Simulation summary

- CsRbAs2O4 (Pmc21): r2SCAN harmonic mean of the directional hole effective masses 3.355 m_0, mixing enthalpy with respect to Pbcm RbAsO2 and Pbcm CsAsO2 6.401 meV per atom
- orthorhombic CsTlPb2Br6 (Pmn2_1, no. 31): PBE (remark: doubtful) harmonic mean of the directional hole effective masses 2.562 m_0
- La4Hf3ZrO14 (R-3m): revPBE (remark: doubtful) harmonic mean of the directional hole effective masses 0.776 m_0
- monoclinic NaLaCd4P4 (P2/m, no. 10): PBEsol harmonic mean of the directional hole effective masses 0.209 m_0
- monoclinic Al3In2P3Sb2 (Cm, no. 8): r2SCAN (remark: doubtful) harmonic mean of the directional hole effective masses 0.230 m_0
- trigonal Cu2InAlO4 (P-3m1, no. 164): PBE+D3(BJ) (remark: doubtful) harmonic mean of the directional hole effective masses 3.193 m_0
- monoclinic Ba4SnPbO8 (P2/m, no. 10): r2SCAN harmonic mean of the directional hole effective masses 1.749 m_0
- orthorhombic PbLa2O4 (Cmcm, no. 63): PBE harmonic mean of the directional hole effective masses 1.194 m_0, highest Gamma-point phonon wavenumber of the calculated cell 476.9 cm-1